cubic ordered Ge$_{2.5}$Si$_{0.5}$N$_4$ (No. 216), neutral germanium monovacancy (4-fold site), 28-atom supercell, elemental reference states by r2SCAN (remark: doubtful: it includes the strain energy of another functional's geometry) => formation energy 8.91 eV
ZrAl3-type Pd$_3$Tl (No. 139), neutral palladium monovacancy (site 1 of 3), Pd-rich limit, 32-atom supercell by PET-OMat-S (machine-learned potential) => formation energy 0.87 eV
hexagonal Zr$_5$CuSn$_3$ (No. 193), neutral tin monovacancy, 36-atom supercell, elemental reference states by PBE => formation energy 3.81 eV
VSe2 (P-3m1), neutral B interstitial, under +1.5% of biaxial strain in the (0001) plane, 24-atom cell, V-rich by LDA (remark: doubtful: it includes the strain energy of another functional's geometry) => formation energy 0.92 eV
NaCl-type lanthanum arsenide, neutral interstitial oxygen, La-rich limit, 32-atom supercell by PBEsol (remark: doubtful: it includes the strain energy of another functional's geometry) => formation energy -2.51 eV
CoPtSi4 (R-3m), neutral Pt interstitial, 24-atom cell, from the pure elements by revPBE (remark: doubtful: it includes the strain energy of another functional's geometry) => formation energy 2.91 eV
tetragonal CuBiOTe (No. 129), neutral tellurium monovacancy, 32-atom supercell, elemental reference states by r2SCAN (remark: doubtful: it includes the strain energy of another functional's geometry) => formation energy 2.21 eV
double perovskite Ba2CoWO6, neutral V_Ba defect, 30-atom supercell, referenced to the pure elements by r2SCAN+rVV10 (remark: doubtful: it includes the strain energy of another functional's geometry) => formation energy 7.24 eV
tetragonal ordered Ge$_{0.125}$Si$_{0.875}$ (No. 121), neutral silicon monovacancy (site 1 of 3), Ge-rich limit, 32-atom supercell by r2SCAN => formation energy 3.87 eV
monoclinic ordered Sn$_{0.25}$Ge$_{0.125}$Si$_{0.625}$ (No. 6), neutral interstitial copper, 32-atom supercell, elemental reference states by PET-OMAD-S (machine-learned potential) => formation energy 1.17 eV
monoclinic SnGe$_2$Sb$_2$Te$_6$ (No. 8), neutral tellurium monovacancy (site 6 of 6), 33-atom supercell, elemental reference states by PET-OMAD-S (machine-learned potential) (remark: doubtful: it includes the strain energy of another functional's geometry) => formation energy 1.17 eV
rhombohedral WSSe (No. 160), neutral antisite sulfur on the selenium sublattice, 36-atom supercell, elemental reference states by PET-OMat-S+D3(BJ) (machine-learned potential) => formation energy -0.61 eV
trigonal ordered Hf$_{0.6}$Zr$_{0.4}$Se$_2$ (No. 164), neutral hafnium monovacancy (site 1 of 2), 45-atom supercell, elemental reference states by MACE-MPA-0+D3(BJ) (machine-learned potential) => formation energy 7.30 eV
GaB2As3 (P3m1), neutral B-on-As antisite (site 5 of 6), 36-atom cell, from the pure elements by PBEsol => formation energy 1.62 eV
Al2O3 (R-3), neutral H interstitial, 40-atom cell, O-rich by MACE-MPA-0 (machine-learned potential) => formation energy 0.96 eV
monoclinic TiNb$_2$TaC$_4$ (No. 10), neutral titanium monovacancy, 32-atom supercell, elemental reference states by PET-OMat-S (machine-learned potential) => formation energy 5.33 eV